Simulation summary

C13H16O4S (space group P21, #4) / r2SCAN+rVV10 / electron eff. mass (18° off the (100) normal) 3.6 m_0 / electron effective mass along [010] 8.3 m_0 / electron effective mass in a direction tilted 18 degrees from the c axis 13 m_0
NaLiReF6 (space group P-31c, #163) / r²SCAN / electron DOS effective mass 25 m_0 / effective conduction band density of states (300 K) 3.2e+21 cm^-3 / E(next same-spin CB) − E(lowest CB) 0.00 eV / opposite-spin CB edge relative to the overall CB minimum 1.87 eV / m*_DOS,h 31 m_0 / valence band effective density of states N_v at 300 K 4.4e+21 cm^-3
Sc2CoRh (space group P4/mmm, #123) / r²SCAN / DOS at E_F 0.27 per eV per atom
KIn(TeO3)2 (space group Pnma) / r²SCAN / closest Te–O contact distance 1.86 Å / closest In–O contact distance 2.15 Å / closest K–O contact distance 2.77 Å
TlTaV2O8 (space group Pnma, #62) / r²SCAN / electron effective mass along [010] 1.3 m_0 / electron mass parallel to the c-axis 3.1 m_0 / electron effective mass along the a axis 18 m_0
ZnSn2F6 (space group P21/c) / HSE / theoretical electronic band gap 5.1 eV
Zr2Ir3Al (space group P63/mmc, #194) / r²SCAN / Zr 4d orbital occupancy per atom 3.0 / Zr 4d-band center vs. E_F (occupied states) -2.88 eV / Ir 5d orbital occupancy per atom 8.0 / Ir 5d-band center vs. E_F (occupied states) -3.39 eV / Al 3p orbital occupancy per atom 2.3 / Al 3p-band center vs. E_F (occupied states) -4.12 eV
Rh3B2 (space group Fdd2, #43) / r²SCAN / stiffness coefficient c11 378 GPa / stiffness coefficient c12 131 GPa / stiffness coefficient c13 187 GPa / stiffness coefficient c22 358 GPa / stiffness coefficient c23 259 GPa / stiffness coefficient c33 307 GPa
nickel gallium sulfide (NiGa2S4) (space group P-3m1, #164) / r2SCAN+rVV10 shifted to the HSE06 gap / long-wavelength index of refraction 2.51 / high-frequency dielectric constant 6.32 / index of refraction n for 589 nm light 2.69 / long-wavelength birefringence 0.067 / birefringence (λ = 589 nm) 0.047 / photon energy at which the direct absorption coefficient reaches 1 μm⁻¹ 2.64 eV
Ba4CaInAl5 (space group P-6m2, #187) / r²SCAN / Al 3p orbital occupancy per atom 2.6 / Al 3p-band center vs. E_F (occupied states) -2.25 eV
rocksalt lead polonide / r2SCAN+rVV10 / theoretical smallest direct band-gap energy E_g,dir 0.57 eV / theoretical band gap including spin-orbit coupling 0.00 eV
CaAcAl3O7 (space group P21) / r²SCAN / Al 3p orbital occupancy per atom 0.7 / band center ε_3p − E_VBM of occupied Al states -2.92 eV / Ac 6d orbital occupancy per atom 1.1 / band center ε_6d − E_VBM of occupied Ac states -2.24 eV / Ac 5f orbital occupancy per atom 0.4 / band center ε_5f − E_VBM of occupied Ac states -1.84 eV
YZrPd4Al2 (space group P-6m2, #187) / r²SCAN / formation energy from the elements -0.9 eV atom⁻¹
nickel selenate (NiSeO4) (space group C2/c, #15) / r2SCAN+U / bulk modulus K 25 GPa
VNi2Cu (space group P4/mmm) / r²SCAN / bulk resistivity times mean free path along the axis where the product is largest 8.89 ×10⁻¹⁶ Ω m² / current spin polarisation P 2 %
NbMn2B4 (space group Immm) / r²SCAN / interband imaginary permittivity ε″ at 0.5 eV 41 / interband imaginary permittivity ε″ at 0.75 eV 35 / interband imaginary permittivity ε″ at 1 eV 34 / interband imaginary permittivity ε″ at 1.25 eV 31 / interband imaginary permittivity ε″ at 1.5 eV 29 / interband imaginary permittivity ε″ at 2 eV 24
AgInSn (space group Ima2, #46) / r²SCAN / stiffness coefficient c11 88.0 GPa / stiffness coefficient c12 47.5 GPa / stiffness coefficient c13 48.7 GPa / stiffness coefficient c22 90.4 GPa / stiffness coefficient c23 47.3 GPa / stiffness coefficient c33 89.3 GPa
Ba2InGaO5 (space group Cmc21, #36) / r²SCAN / ratio of bulk modulus to shear modulus 2.35 / speed of longitudinal sound waves 4.52 km s⁻¹ / transverse elastic wave velocity v_t 2.35 km s⁻¹ / Debye velocity 2.63 km s⁻¹ / θ_Debye 311 K / κ_L,min 0.81 W m⁻¹ K⁻¹
Li2LaTa2O7 (space group I4/mmm) / r²SCAN / ħω_p 2.60 eV / RMS Fermi velocity 5.39 ×10⁵ m/s / figure of merit ρ_0λ 39.5 ×10⁻¹⁶ Ω m² / ω_p,min 0.13 eV / max. plasma freq. 3.18 eV / resistivity × MFP along the best axis 26.3 ×10⁻¹⁶ Ω m²
Ti4Mo3Ni (space group Pmmm) / r²SCAN / width of the energy range where the principal components of Re ε differ in sign 0.00 eV / interband ε_2 averaged over 800–2500 nm 54
ScAg5Zn6 (space group Immm, #71) / r²SCAN / formation energy from the elements -0.1 eV atom⁻¹
LaHTe (space group P-6m2) / r²SCAN / magnitude of e²qQ/h at the H site 0.023 MHz / highest H NQR frequency 0.017 MHz / principal component of the electric field gradient at the tellurium site 6.73 ×10²¹ V/m² / asymmetry parameter η of the Te EFG tensor 0.00
HfNi9Si2 (space group P4/mmm, #123) / r²SCAN / bulk modulus K 223 GPa
Mg3ZrIr4 (space group Im-3m, #229) / r²SCAN / unscreened Drude plasma energy 6.00 eV / lowest plasmon energy 15.27 eV / percentage of solar radiation absorbed by an opaque slab 39 % / visible light transmission (VLT) through a 10 nm film 21 % / interband ε_2 averaged over 800–2500 nm 27